O vacancy plus H close to the interface between amorphous Al2O3 and β-phase Ga2O3(-201), 6.0 Å inside β-phase Ga2O3 from interface #1
functional: TASK
remark: one site in one model; the passivant doesn't stay bonded at the defect; its depth differs with its charge; the same calculation in HSE06 missed its lab check
Fermi-level position of the +3/+1 charge-state crossover above the β-Ga2O3 VBM: 1.58 eV

interstitial H near the interface of amorphous SiO2 on β-Ga2O3(010), 0.6 Å into the amorphous SiO2 from interface 2, bonded to 1 O at charge +1, bonded to 1 Ga at charge -1
functional: HISS
remark: one site in one model; the same calculation in HSE06 missed its lab check
Fermi-level position of the +1/-1 charge-state crossover above the β-Ga2O3 VBM: 4.68 eV